host Si-O bond close to the interface of an amorphous SiO2 film on amorphous InGaZnO4 (0.1 Å into the amorphous InGaZnO4 from interface 2, total charge 0, reaction: Si-O + H2O → Si-OH + H-O) was studied in r2SCAN+rVV10 (remark: one path at one site in one model; the products have a lower arrangement; not checked against measurements), where its ΔEFS vs. neutral site + H2O(g) equals 0.54 eV.